Compound; Space group; Case; Functional; Remark; Result
MgTeO4; P21/c; at 600 K; DFT (r2SCAN); -; "cubic-to-harmonic force ratio in percent at classical thermal displacements 18; % of heat-carrying phonon scattering from 4ph processes 7; 100 × κC/(κP + κC) 5"
Ag1 Cd1 Cu1 Se4 Si1; No. 82; -; DFT (r2SCAN); -; "phonon-induced slope of Eg(T) at 300 K without thermal expansion -0.06 meV/K; fixed-lattice el-ph contribution to ΔEg(ZPR) -39 meV; fixed-lattice el-ph ΔEg(300 K) including ZPR -43 meV"
IrSn2; Fm-3m; -; DFT (r2SCAN); -; "square root of the per-axis mean-square displacement (MSD) of Ir at 298 K 0.081 Å; square root of the per-axis mean-square displacement (MSD) of Sn at 298 K 0.080 Å"
langasite; No. 143; -; DFT (r2SCAN); -; "vibrational frequency with the highest IR intensity 507 cm⁻¹; IR intensity of the most intense mode 1323 km/mol; sum of IR intensities 16568 km/mol; ωLO,max 983 cm⁻¹"
In2GeTe4; I-42m; -; HSE06 with spin–orbit coupling; -; "intrinsic carrier concentration at 300 K 5.7e+16 cm^-3; intrinsic carrier concentration at 600 K 3.1e+18 cm^-3; intrinsic carrier concentration at 900 K 1.6e+19 cm^-3"
chalcopyrite-type zinc germanium phosphide; -; Ge 3d5/2 core electrons; hybrid DFT (HSE06); -; core-level binding energy referenced to the VBM 29.31 eV
Mo1 Se6 Te2 W3; No. 187; at 600 K; r²SCAN+rVV10; -; "Λ_median of heat-carrying phonons 58 nm; median speed of heat-carrying phonons 2.5 km s⁻¹; median heat-carrier lifetime 22 ps"
chalcopyrite copper gallium telluride; -; -; r²SCAN with spin–orbit coupling; The undoped crystal's own electrons and holes change the coefficient by 10 μV/K or more up to 10¹⁹ per cm³ at 900 K, and the second set's often at heavier doping and lower temperature too. Those values hang on the gap, and on giving electrons and holes the same relaxation time. r2SCAN usually makes a gap too narrow. HSE06 gives these bands a gap of 1.18 eV; "intrinsic a-axis conductivity per unit relaxation time (σa/τ) at T = 600 K 0.0074 ×10¹⁸ per Ω m s; intrinsic a-axis conductivity per unit relaxation time (σa/τ) at T = 900 K 0.13 ×10¹⁸ per Ω m s; intrinsic σ/τ along c at 600 K 0.0069 ×10¹⁸ per Ω m s; intrinsic σ/τ along c at 900 K 0.11 ×10¹⁸ per Ω m s"
Pt4 Sb4 Ti3; No. 121; -; DFT (r2SCAN); -; "square root of the per-axis mean-square displacement (MSD) of Ti at 298 K 0.069 Å; square root of the per-axis mean-square displacement (MSD) of Pt at 298 K 0.070 Å; square root of the per-axis mean-square displacement (MSD) of Sb at 298 K 0.072 Å"
BaHfSi3O9; P-6c2; at 600 K; DFT (r2SCAN); -; "frequency at 50% cumulative lattice thermal conductivity for 100 nm grains 62 cm⁻¹; frequency at 90% cumulative lattice thermal conductivity for 100 nm grains 415 cm⁻¹"
calcium carbide; No. 139; -; r²SCAN with spin–orbit coupling; -; intrinsic Seebeck coefficient at 900 K with DOS scattering -941 μV K⁻¹
barium hexafluoroplumbate; No. 148; electron transport; r²SCAN with spin–orbit coupling; -; "maximum S²σ/τ at 300 K 3.6 ×10¹⁰ W/(m K² s); maximum S²σ/τ at 600 K 9.3 ×10¹⁰ W/(m K² s); maximum S²σ/τ at 900 K 15 ×10¹⁰ W/(m K² s)"